Computed values

Compound; Case; Functional; Remark; Isotropic hyperfine parameter a(⁶⁹Ga) [MHz]; ⁶⁹Ga anisotropic hyperfine parameter b (A∥ = a + 2b) [MHz]
Ga1 N1; manganese on the gallium site paired with fluorine at an interstitial site, charge -1, spin 2, about Cs symmetry, nucleus: Ga with 4 N at 1.89 to 1.96 Å, 3.23 Å from the atom with the most spin, mean of 2 alike; PBEsol on HSE06 geometries; the isotropic part lacks core polarization; 12.3; 0.82